Computed values

According to GGA-PBEsol, Hf2SrBaO6 (space group Fm-3m) (constrained to the BaSrTi2O6 lattice) has a mean distance to the nearest neighbour of 2.134 Å and a mean distance from the Hf site to its 6 nearest neighbours of 1.971 Å.
According to GGA-PBEsol, HfNiSi (space group F-43m) (+2.25% uniaxial strain along [001], other dimensions held) has a mean distance to the nearest neighbour of 2.502 Å, a shortest distance from Hf to its first shell of neighbours of 2.502 Å and a longest distance from Hf to its first shell of neighbours of 2.502 Å.
At the GGA-PBEsol level, TaNb<sub>3</sub>V<sub>2</sub>C<sub>3</sub> (tantalum niobium vanadium carbide) (space group Cm, monoclinic) (+4.5% shear deformation between [001] and [010]) shows a mean distance to the nearest neighbour of 2.080 Å, a shortest distance from Nb to its first shell of neighbours of 2.129 Å and a longest distance from Nb to its first shell of neighbours of 2.218 Å.
At the GGA-PBEsol level, the Mg-Ga compound MgGa<sub>3</sub> (space group Pm-3m, cubic) (constrained to the LuGa<sub>3</sub> lattice) shows a mean distance to the nearest neighbour of 2.930 Å and a mean distance from the Mg site to its 12 nearest neighbours of 2.930 Å.
At the PBE+D3(BJ) level, 1T-NiTe2 (space group P-3m1) (-3% uniaxial strain along [0001], other dimensions held) shows a mean distance to the nearest neighbour of 2.564 Å, a shortest distance from Te to its first shell of neighbours of 2.564 Å and a longest distance from Te to its first shell of neighbours of 2.564 Å.
At the GGA-PBEsol level, TiPbCSn (space group Pmm2) (on the lattice of TiMoCSn) shows a mean distance to the nearest neighbour of 2.254 Å and a mean distance from the Pb site to its 2 nearest neighbours of 2.175 Å.
According to GGA-PBEsol, CdCrMnO<sub>4</sub> (cadmium chromium manganese oxide) (space group C2/c, monoclinic) (+5.4% shear deformation between [100] and [010]) has a mean distance to the nearest neighbour of 1.962 Å, a shortest distance from O to its first shell of neighbours of 1.889 Å and a longest distance from O to its first shell of neighbours of 2.245 Å.
According to PBE+D3(BJ), TaWMo2Se8 (space group Pmm2) (+3% biaxial strain in the (010) plane, other dimensions held) has a mean distance to the nearest neighbour of 2.562 Å, a shortest distance from W to its first shell of neighbours of 2.556 Å and a longest distance from W to its first shell of neighbours of 2.562 Å.
According to GGA-PBEsol, Ba<sub>3</sub>ZrSn<sub>2</sub>O<sub>9</sub> (barium zirconium tin oxide) (space group P4/mmm, tetragonal) (uniaxially strained by +1% along [001], zero transverse strain) has a mean distance to the nearest neighbour of 2.250 Å, a shortest distance from Sn to its first shell of neighbours of 2.075 Å and a longest distance from Sn to its first shell of neighbours of 2.081 Å.
According to DFT-LDA, a two-dimensional (2D) nanosheet of SnSSe has a mean distance to the nearest neighbour of 2.596 Å, a height between the outermost atoms of 3.204 Å, a lattice constant a of 3.693 Å, a lattice constant b of 6.385 Å and a mean distance from the Sn site to its 6 nearest neighbours of 2.621 Å.
At the GGA-PBEsol level, a two-dimensional (2D) nanosheet of YTeI shows a mean distance to the nearest neighbour of 3.016 Å, a height between the outermost atoms of 3.559 Å, a lattice constant a of 4.288 Å and a mean distance from the Y site to its 6 nearest neighbours of 3.053 Å.
According to r²SCAN, ZrWGe2Si2 (space group C2) (on the lattice of TiWGe2Si2) has a mean distance to the nearest neighbour of 2.529 Å and a mean distance from the Zr site to its 14 nearest neighbours of 2.878 Å.
According to GGA-PBE, β-quartz GeO2 (space group P6222) (remark: doubtful) has a mean distance to the nearest neighbour of 1.750 Å and a mean distance from the Ge site to its 4 nearest neighbours of 1.750 Å.
At the GGA-PBEsol level, Nb<sub>2</sub>AsP (space group Imm2, orthorhombic) (uniaxially strained by +3% along [010], zero transverse strain) shows a mean distance to the nearest neighbour of 2.563 Å, a shortest distance from Nb to its first shell of neighbours of 2.528 Å and a longest distance from Nb to its first shell of neighbours of 2.635 Å.
According to PBE+D3(BJ), Zr<sub>4</sub>C<sub>3</sub> (zirconium carbide) (space group R-3m, rhombohedral) (constrained to the Nb<sub>4</sub>C<sub>3</sub> lattice) has a mean distance to the nearest neighbour of 2.179 Å and a mean distance from the Zr site to its first shell of neighbours of 2.211 Å.
According to r²SCAN, TiWO<sub>5</sub> (titanium tungsten oxide) (space group Pmn2<sub>1</sub>, orthorhombic) (+0.75% shear deformation between [010] and [100]) has a mean distance to the nearest neighbour of 1.809 Å, a shortest distance from Ti to its first shell of neighbours of 1.704 Å and a longest distance from Ti to its first shell of neighbours of 1.704 Å.
According to GGA-PBEsol, MnFe<sub>7</sub>B<sub>4</sub> (manganese iron boride) (space group Cmm2, orthorhombic) (+2.4% (001) biaxial strain, out-of-plane dimension fixed) has a mean distance to the nearest neighbour of 2.146 Å, a shortest distance from Mn to its first shell of neighbours of 2.179 Å and a longest distance from Mn to its first shell of neighbours of 2.702 Å.
At the GGA-PBE level, La<sub>2</sub>YAlO<sub>6</sub> (lanthanum yttrium aluminum oxide) (space group R-3, rhombohedral) (constrained to the La<sub>2</sub>ScAlO<sub>6</sub> lattice) shows a mean distance to the nearest neighbour of 2.010 Å and a mean distance from the Y site to its 6 nearest neighbours of 2.170 Å.
According to GGA-PBEsol, matlockite (PbFCl) (space group P4/nmm) (-2.25% biaxial strain in the (001) plane, other dimensions held) has a mean distance to the nearest neighbour of 2.661 Å, a shortest distance from Cl to its first shell of neighbours of 2.998 Å and a longest distance from Cl to its first shell of neighbours of 3.484 Å.
According to GGA-PBEsol, a two-dimensional (2D) nanosheet of Bi<sub>2</sub>SbAsSe<sub>3</sub>Te<sub>3</sub> (biaxial in-plane strain ε = -1%) has a mean distance to the nearest neighbour of 2.809 Å, a height between the outermost atoms of 7.364 Å, a shortest distance from Bi to its first shell of neighbours of 2.820 Å and a longest distance from Bi to its first shell of neighbours of 3.234 Å.
At the GGA-PBEsol level, CsLuF4 (space group R-3m) (on the lattice of RbLuF4) (remark: doubtful) shows a mean distance to the nearest neighbour of 2.240 Å.
According to GGA-PBE, In2Ga2Sb3P (space group R3m) (+4.5% uniaxial strain along [11-20], other dimensions held) has a mean distance to the nearest neighbour of 2.652 Å, a shortest distance from In to its first shell of neighbours of 2.687 Å and a longest distance from In to its first shell of neighbours of 2.913 Å.
At the GGA-PBEsol level, ErHfC<sub>4</sub> (erbium hafnium carbide) (space group Pmmm, orthorhombic) (+1.5% (010) biaxial strain, out-of-plane dimension fixed) shows a mean distance to the nearest neighbour of 1.899 Å, a shortest distance from Hf to its first shell of neighbours of 2.387 Å and a longest distance from Hf to its first shell of neighbours of 2.404 Å.
According to GGA-PBEsol, Ga<sub>5</sub>PAs<sub>4</sub> (space group R3m, rhombohedral) (+1.5% (0001) biaxial strain, out-of-plane dimension fixed) has a mean distance to the nearest neighbour of 2.441 Å, a shortest distance from P to its first shell of neighbours of 2.369 Å and a longest distance from P to its first shell of neighbours of 2.437 Å.
According to r²SCAN, HZO (space group Pc, monoclinic) (+1% (010) biaxial strain, out-of-plane dimension fixed) has a mean distance to the nearest neighbour of 2.085 Å, a shortest distance from Zr to its first shell of neighbours of 2.052 Å and a longest distance from Zr to its first shell of neighbours of 2.290 Å.
At the GGA-PBE level, Si<sub>2</sub>GeO<sub>6</sub> (space group C2, monoclinic) (uniaxially strained by +1.5% along [100], zero transverse strain) shows a mean distance to the nearest neighbour of 1.645 Å.
According to PBE+D3(BJ), ZrHfS<sub>2</sub>TeSe (space group Pm, monoclinic) (-3.6% (001) biaxial strain, out-of-plane dimension fixed) has a mean distance to the nearest neighbour of 2.589 Å, a shortest distance from S to its first shell of neighbours of 2.489 Å and a longest distance from S to its first shell of neighbours of 2.547 Å.
According to DFT-LDA, a sheet of TaWMoS6 has a mean distance to the nearest neighbour of 2.386 Å, a height between the outermost atoms of 3.105 Å, a lattice constant a of 3.188 Å, a lattice constant b of 16.55 Å and a mean distance from the Ta site to its 6 nearest neighbours of 2.425 Å.
According to GGA-PBEsol, a two-dimensional (2D) nanosheet of SbVN<sub>2</sub>Cl<sub>2</sub> (biaxial in-plane strain ε = -0.8%) has a mean distance to the nearest neighbour of 2.233 Å, a height between the outermost atoms of 6.256 Å, a shortest distance from Cl to its first shell of neighbours of 2.589 Å and a longest distance from Cl to its first shell of neighbours of 2.839 Å.
At the GGA-PBEsol level, HfTi<sub>3</sub>O<sub>8</sub> (hafnium titanium oxide) (space group Cmmm, orthorhombic) (+1% (001) biaxial strain, out-of-plane dimension fixed) shows a mean distance to the nearest neighbour of 1.964 Å, a shortest distance from Ti to its first shell of neighbours of 1.943 Å and a longest distance from Ti to its first shell of neighbours of 2.040 Å.
According to GGA-PBE, GaAlN2 (space group Cm) (-3.6% biaxial strain in the (100) plane, other dimensions held) has a mean distance to the nearest neighbour of 1.869 Å, a shortest distance from N to its first shell of neighbours of 1.849 Å and a longest distance from N to its first shell of neighbours of 1.936 Å.
According to GGA-PBEsol, Cd<sub>2</sub>Mn<sub>3</sub>O<sub>8</sub> (cadmium manganese oxide) (space group C2/m, monoclinic) (constrained to the Zn<sub>2</sub>Mn<sub>3</sub>O<sub>8</sub> lattice) has a mean distance to the nearest neighbour of 1.875 Å and a mean distance from the Cd site to its 5 nearest neighbours of 2.147 Å.